DFT results

Q: What does ωB97X-D3(BJ) give for gaseous Pt(NH2)(acac)⁺ (doublet, cation of: (acetylacetonato)(amido)platinum)?
A: The net Hirshfeld charge on the Pt atom is 0.61 e, the q_Hirshfeld(NH2 ligand) is 0.18 e, the Hirshfeld charge on the 2,4-pentanedionato ligand is 0.21 e, the Hirshfeld spin on Pt is 0.32, the Hirshfeld-integrated spin density on the amide (NH2) ligand is 0.64 and the Hirshfeld α−β spin population on acac is 0.04.